| Crystal | System | Functional | Remark | O K-edge XANES onset energy at σ = 0.25 Mb [eV] | E_centroid (O K-edge XAS, 528–548 eV) [eV] | Location of the 1st of 3 maxima in the O K-edge absorption cross-section [eV] | O K-edge absorption peak energy (2nd of 3 peaks) [eV] | Energy of the 3rd of 3 peaks in the O K-edge XAS spectrum [eV] |
|---|---|---|---|---|---|---|---|---|
| amorphous InGaZnO4 of low density (4.75 g/cm³) | O atom (neighbours Zn at 1.97 Å (which has 4 O), In at 2.03 Å (4 O), In at 2.15 Å (6 O)), defect-free, quenched sample 3, 1 eV broadening, energy scale calibrated to ZnO's measured peak | r²SCAN with half a core hole | such values missed their lab check; a learned potential made the glass | 530.69 | 538.22 | 532.6 | 537.2 | 542.3 |